HgZn7Se8 [#6]
functional: GW (G0W0 from HSE06)
calculated max. energy gap near E_F: 2.031 eV
calculated HOMO-LUMO energy gap ΔE_HL: 2.031 eV

magnesium orthosilicate [#122], N_O center, 1 in 24
functional: HISS
calculated max. energy gap near E_F: 4.530 eV
calculated HOMO-LUMO energy gap ΔE_HL: 4.530 eV
total magnetization of the cell: 1 μ_B
largest local spin magnetic moment μ_spin: 0.624 μ_B
measured: undoped Mg2SiO4 (forsterite, Pnma): band gap 7.8 eV

Pb3CdS2Se2 [R3m], As substituting for S (next to 3 Cd and 3 Pb), 1 in 8
functional: GGA-PBEsol
calculated max. energy gap near E_F: 0.351 eV
calculated HOMO-LUMO energy gap ΔE_HL: 0.000 eV

LaZnF5 [C2/c], neutral Zn vacancy, 28-atom cell
functional: DD-r2SCANH
calculated max. energy gap near E_F: 7.045 eV
calculated HOMO-LUMO energy gap ΔE_HL: 4.281 eV
total magnetization of the cell: 2 μ_B
largest local spin magnetic moment μ_spin: 0.326 μ_B